DFT results

When rhodium palladium tin boride (Rh4Pd2Sn2B) [No. 139] is calculated with r2SCAN meta-GGA, the calculated band gap with SOC is 0.00 eV.

When Mg2Pd3Sn [R-3m] is calculated with HSE06 hybrid DFT, the calculated band gap with SOC is 0.00 eV.

We ran r2SCAN+rVV10 on Pt3Y8AsTe4 [No. 166] and found that its calculated band gap with SOC is 0.00 eV.

When lithium calcium gold arsenide (Li2CaAu2As2) [No. 166] is calculated with HSE06 hybrid DFT, the calculated band gap with SOC is 0.00 eV.

When the Sr-In-Sn compound SrIn2Sn2 [No. 139] is calculated with r2SCAN meta-GGA, the calculated band gap with SOC is 0.00 eV.

We ran r2SCAN meta-GGA on Ti4CSb [No. 15] and found that its calculated band gap with SOC is 0.00 eV.

When BaLaI4 [C2/c] is calculated with HSE06 hybrid DFT, the calculated band gap with SOC is 0.00 eV.